Calculated properties

At the GGA-PBEsol level, a neutral missing P atom (V<sub>P</sub>) in tetragonal CaNi<sub>4</sub>AsP<sub>2</sub> in P4/mmm, #123 (32-atom cell) shows a density of states within about 0.4 eV of the Fermi level of 0.612 states/eV per atom. According to vdW-DF-cx, S substituting for Se (site 5 of 8) in TaSn2PtSe8 in P3m1 (1 in 32) has a density of states within about 0.4 eV of the Fermi level of 0.222 states/eV per atom. According to HSE, L11 PtCu has a density of states within about 0.4 eV of the Fermi level of 0.297 states/eV per atom. At the r²SCAN level, Cu5Sn in F-43m shows a density of states within about 0.4 eV of the Fermi level of 0.375 states/eV per atom. According to r2SCAN+SOC, tetragonal Pt<sub>5</sub>Pd in P4/mmm, #123 has a density of states within about 0.4 eV of the Fermi level of 1.406 states/eV per atom. At the GGA-PBEsol level, a W substitutional on Pt (W<sub>Pt</sub>) in L12 Fe<sub>3</sub>Pt (1 in 8) shows a density of states within about 0.4 eV of the Fermi level of 1.262 states/eV per atom, a spin polarisation near the Fermi level of -19.96 %, a net spin moment of the cell of 59.06 μB and a largest spin moment on one atom of 2.536 μB. At the WC level, trigonal Ni<sub>9</sub>Hf<sub>4</sub>Ti<sub>5</sub> in P31m, #157 shows a density of states within about 0.4 eV of the Fermi level of 0.968 states/eV per atom, a spin polarisation near the Fermi level of 8.28 % and a largest spin moment on one atom of 0.328 μB. At the GGA-PBEsol level, a neutral Ti vacancy in Zr2Ti2VC5 in R-3m (40-atom cell) shows a density of states within about 0.4 eV of the Fermi level of 0.299 states/eV per atom.